First-principles data

| compound | space group | system | functional | remark | result | expt. |
|---|---|---|---|---|---|---|
| ScAlN2 | C2/m | - | SevenNet-l3i5 (machine-learned potential) | - | energy of formation -1.49 eV/atom | - |
| NbSiC2 | P6_3mc | neutral Si-on-Nb antisite defect, calculated in a cell of 32 atoms | DFT-PBE | - | density of states within about 0.4 eV of the Fermi level 0.379 states/eV per atom | - |
| CuAu-ordered AlGaN2 | P-4m2 | - | HSE06@PBE | - | theoretical band gap 3.93 eV | - |
| Cd3SeTe2 | P3m1 | As at the Se position (site 2 of 2), 1 in every 6 substituted | DFT-r2SCAN | - | substitution energy 2.03 eV | - |
| GaAl2PAs2 | P3m1 | Si at the As position (next to 4 Al), 1 in every 8 substituted | DFT-PBE | - | lattice constant a 3.988 Å; lattice constant c 9.875 Å; mean distance from the doped site to its 4 nearest neighbours 2.450 Å; change in volume per atom 0.049 % | - |
| β-Li5AlO4 | - | (010) surface plane, 12.8 Å thick | PBE0@PBE | - | theoretical smallest direct gap 5.410 eV | - |
| Pt6STe5 | Cm | (010) surface plane, 17.5 Å thick | DFT-PBEsol | - | mean distance to the nearest neighbour 2.482 Å; distance between the film's outermost nuclei 16.82 Å; shortest distance between two atoms 2.281 Å | - |
| Sb2AsS2 | C2/m | - | rSCAN | doubtful: the average over energy may be far from the value at the Fermi level itself, and can even change the other way | density of states within about 0.4 eV of the Fermi level 0.014 states/eV per atom | - |
| ZrO2 | P42/nmc | neutral Zr vacancy, under -1.2% of biaxial strain in the (001) plane, 24-atom cell | HSE06@PBE | - | theoretical widest gap near the Fermi level 3.422 eV; theoretical gap between filled and empty levels 1.381 eV; net spin moment of the cell 4 μB; largest spin moment on one atom 0.406 μB | undoped ZrO2 (tetragonal, P42/nmc): band gap 5.8 eV |
| zinc blende AlAs | F-43m | - | GW (G₀W₀@PBE) | - | theoretical band gap 1.94 eV | band gap 2.16 eV (cubic, indirect) |
| orthorhombic CaCl2 | Pnnm | (010) surface, 6.5 Å film | DFT-r2SCAN | - | surface energy 0.31 J/m2 | - |
| In2GaAlN4 | I-4 | Zn at the Ga position, 1 in every 4 substituted | DFT-PBE | - | substitution energy 2.40 eV | - |